Computed values

| Formula | Space group | Case | Theory | Remark | Result |
|---|---|---|---|---|---|
| NiAs-type CrSb | P63/mmc | no spin | SCAN | - | density of electronic states g(E) within roughly 0.4 eV on either side of the Fermi level 1.171 states/eV per atom |
| niobium dioxide (NbO2) | No. 205 | - | rVV10 | - | density of electronic states g(E) within roughly 0.4 eV on either side of the Fermi level 0.944 states/eV per atom |
| Mo1 Se3 Te1 V1 | No. 156 | - | DFT (LDA) | - | density of electronic states g(E) within roughly 0.4 eV on either side of the Fermi level 0.368 states/eV per atom; near-EF spin polarization -20.02 %; maximum local spin moment 0.769 μB |
| Au3Cu5Sb8 (gold copper antimonide) | No. 164 | - | DFT-PBEsol | - | density of electronic states g(E) within roughly 0.4 eV on either side of the Fermi level 0.426 states/eV per atom |
| Ge1 Pd1 Pt3 Si1 | No. 51 | - | DFT-r2SCAN | - | density of electronic states g(E) within roughly 0.4 eV on either side of the Fermi level 0.399 states/eV per atom |
| CrTiCN | Cm | +3.6% uniaxial strain along [010], other dimensions held | LAK | - | density of electronic states g(E) within roughly 0.4 eV on either side of the Fermi level 0.091 states/eV per atom; maximum local spin moment 2.630 μB; E(ε) − E(0) 20.08 meV per atom; uniaxial stress σ (positive in tension) 17.52 GPa |
| vanadium dioxide (VO2) | No. 26 | ε_biax = +3% in the (001) plane | DFT-PBE | not the ground state | density of electronic states g(E) within roughly 0.4 eV on either side of the Fermi level 0.610 states/eV per atom; maximum local spin moment 0.698 μB; E(ε) − E(0) 17.94 meV per atom; mean in-plane stress (negative in compression) 9.124 GPa |
| Al2 I2 P2 Zn1 | No. 160 | P = 2 GPa | r2SCAN+rVV10 | - | density of electronic states g(E) within roughly 0.4 eV on either side of the Fermi level 0.330 states/eV per atom |
| InSb | Pmmn | - | r2SCAN+D3(BJ) | - | density of electronic states g(E) within roughly 0.4 eV on either side of the Fermi level 0.411 states/eV per atom |
| Al1 Ga5 P3 Sb3 | No. 146 | - | revPBE | - | density of electronic states g(E) within roughly 0.4 eV on either side of the Fermi level 0.062 states/eV per atom |
| ordered MoSe0.75Te1.25 | No. 6 | P = 8 GPa | r2SCAN+rVV10 | doubtful: the average over energy may be far from the value at the Fermi level itself, and can even change the other way | density of electronic states g(E) within roughly 0.4 eV on either side of the Fermi level 0.298 states/eV per atom |
| Ge3 La2 Ru6 Si1 | No. 187 | (0001) biaxial strain, ε∥ = -3.6%, ε⊥ = 0 | DFT-PBEsol | - | density of electronic states g(E) within roughly 0.4 eV on either side of the Fermi level 0.835 states/eV per atom; mean in-plane stress (negative in compression) -16.75 GPa |